1. Pd2Pt6In intermetallic (space group Imm2): r2SCAN average nearest-neighbor distance around Pd (CN = 12) 2.802 Å